First-principles data

Within SOGGA11-X, CdH₄O₂BrCl (Cm) (at the lattice parameters of MgH₄O₂BrCl) is found to have a calculated minimum direct band gap of 6.211 eV.
Within evGW@r2SCAN, Sr2Hf3O8 (C2/m) is found to have a calculated minimum direct band gap of 7.274 eV.